Formula, Symmetry, Theory, Minimum Sr–N interatomic distance [Å], Minimum Sr–Sn interatomic distance [Å]
Sr12Sn4N3, "P4/mmm, no. 123", r2SCAN, 2.40, 3.60